DFT results

* clean diamond(001)-(2×1) surface, neutral Sn atom on C's site, A = 1.01 nm² per surface cell: r2SCAN+rVV10 (remark: includes a rearrangement of the surface; its electronic state is in doubt) mean Sn–host bond length d_avg at a site in the second atomic layer 2.18 Å